Q: What does r2SCAN give for Zr2TiAgC (space group P4/mmm)?
A: The small-sphere absorption in water over the 400–700 nm range is 14 μm²/μm³ and the small-sphere absorption in water over the 700–1350 nm range is 5.5 μm²/μm³.

Q: What does r2SCAN+rVV10 give for NHS2O4F2 (space group P21)?
A: The formation enthalpy is -1.20 eV atom⁻¹.

Q: What does r2SCAN give for Ta2Mn3Si (space group P63/mmc)?
A: The R at λ = 450 nm is 54 %, the R at λ = 550 nm is 57 %, the R at λ = 633 nm is 59 % and the R at λ = 650 nm is 59 %.

Q: What does r2SCAN+rVV10 shifted to the HSE06 gap give for CsLiHgS2 (space group Cmme)?
A: The direct absorption onset at α = 1 μm⁻¹ is 3.83 eV, the theoretical E_onset − Eg is 0.34 eV, the direct absorption onset at α = 10 μm⁻¹ is 4.06 eV, the linear absorption coefficient (direct transitions, 589 nm) is 0.00 per μm and the maximum theoretical PV efficiency for a 0.5-micrometer-thick absorber (direct absorption only) is 0.3 %.

Q: What does r2SCAN+rVV10 give for Rb2LiTaSe4 (space group Fddd)?
A: The magnitude of e²qQ/h at the Li site is 0.044 MHz, the frequency of the uppermost Li NQR line is 0.023 MHz, the Vzz(Ta) is 4.37 ×10²¹ V/m², the ηQ(Ta) is 0.42, the magnitude of e²qQ/h at the Ta site is 335 MHz and the frequency of the uppermost Ta NQR line is 70.4 MHz.

Q: What does r2SCAN+rVV10 give for TlPbGeCl5 (space group C2/c)?
A: The average volume per atom is 31.0 Å^3/atom.

Task: estimate the r2SCAN+rVV10 result for AgPbPuCl6 (space group P42nm).
Answer: magnetization M 0.56 μB/atom

Q: What does r2SCAN+rVV10 give for Na3Tl3SnCl8 (space group R-3m)?
A: The Vzz(Sn) is 1.01 ×10²¹ V/m² and the ηQ(Sn) is 0.00.

Task: estimate the r2SCAN result for Ca3YPd4 (space group P4/mmm) (remark: metallic, and in good metals electrons carry most of the heat).
Answer: Pugh's ductility index (B/G) 2.31, speed of longitudinal sound waves 4.10 km s⁻¹, shear sound velocity 2.15 km s⁻¹, mean sound velocity vm 2.40 km s⁻¹, Debye temperature (ΘD) 256 K and minimum lattice thermal conductivity 0.60 W/m-K

Q: What does r2SCAN give for Th2IrAs2 (space group P63/mmc)?
A: The density of states at the Fermi level with spin-orbit coupling is 0.63 per eV per atom.

Task: estimate the r2SCAN+U result for CeBi2O4Te (space group P4/mmm).
Answer: unscreened Drude plasma energy 1.34 eV, smallest eigenvalue of the unscreened plasma frequency tensor 0.06 eV, lowest plasmon excitation energy 5.37 eV, αs (opaque sample) 68 %, light transmittance τv of a 10 nm layer 50 % and width of the hyperbolic region 0.06 eV

Q: What does r2SCAN+rVV10 give for Na2Ag2TiS4 (space group I-42m)?
A: The slope of Eg versus pressure is 5.3 meV/GPa, the theoretical band gap volume deformation potential is -0.16 eV, the theoretical change in the smallest direct energy gap per unit volumetric strain is -0.68 eV and the B is 29.6 GPa.